Calculated properties

Formula, Symmetry, System, Method, Remark, Result
Ag2Al2Sr, I4/mmm, -, PET-MAD-S 1.6 (machine-learned potential), -, compression modulus 59 GPa
PdRuTi4, P4/mmm, "-3% biaxial strain in the (001) plane, other dimensions held", r²SCAN, "doubtful: the average over energy may be far from the value at the Fermi level itself, and can even change the other way", electronic density of states near the Fermi level (within about 0.2 eV) 0.622 states/eV per atom